{"formula": "LiCdBO3 (lithium cadmium borate)", "sg": "P-1, triclinic", "xc": "r2SCAN", "ε∞": 3.12, "ionic dielectric constant": 4.38, "refractive index": 1.77, "double refraction": 0.096, "below-bandgap Fresnel reflectance": 0.077, "electronic dipole polarizability [Å³ per formula unit]": 6.49}
{"formula": "La2IrO5", "sg": "I4/m", "xc": "r2SCAN and PBEsol+U", "ε∞": 20.3, "ionic dielectric constant": 14.9, "refractive index": 4.50, "double refraction": 4.026, "below-bandgap Fresnel reflectance": 0.405, "electronic dipole polarizability [Å³ per formula unit]": 24.8}
{"formula": "SrCa2SnSe4", "sg": "P2/m", "xc": "HSE06", "ε∞": 6.44, "refractive index": 2.54, "double refraction": 0.081, "below-bandgap Fresnel reflectance": 0.189, "electronic dipole polarizability [Å³ per formula unit]": 33.8}
{"formula": "AgPdGaO4", "sg": "Imma, orthorhombic", "xc": "r2SCAN", "ε∞": 9.47, "ionic dielectric constant": 5.29, "refractive index": 3.08, "double refraction": 0.332, "below-bandgap Fresnel reflectance": 0.260, "electronic dipole polarizability [Å³ per formula unit]": 14.7}
{"formula": "CuSeO4 (copper selenate)", "sg": "Pnma, orthorhombic", "xc": "r2SCAN and HSE06", "ε∞": 3.36, "ionic dielectric constant": 4.05, "refractive index": 1.83, "double refraction": 0.025, "below-bandgap Fresnel reflectance": 0.086, "electronic dipole polarizability [Å³ per formula unit]": 7.82}
{"formula": "Fe2O2(TeO3)", "sg": "P21/c", "xc": "HSE06", "ε∞": 4.99, "refractive index": 2.23, "double refraction": 0.098, "below-bandgap Fresnel reflectance": 0.146, "electronic dipole polarizability [Å³ per formula unit]": 13.8}
{"formula": "K2NiF6 (potassium hexafluoronickelate(IV))", "sg": "Fm-3m, cubic", "xc": "r2SCAN+U", "ε∞": 2.29, "ionic dielectric constant": 2.53, "refractive index": 1.51, "double refraction": 0.000, "below-bandgap Fresnel reflectance": 0.042, "electronic dipole polarizability [Å³ per formula unit]": 9.35}
{"formula": "Ti3O5 (trititanium pentoxide)", "sg": "P2/c, monoclinic", "xc": "r2SCAN+U and PBEsol+U", "ε∞": 5.77, "ionic dielectric constant": 14.4, "refractive index": 2.40, "double refraction": 0.067, "below-bandgap Fresnel reflectance": 0.170, "electronic dipole polarizability [Å³ per formula unit]": 12.8, "lab value": "Ti3O5 (C2/m): refractive index 2.19 (at 589 nm, least principal value)"}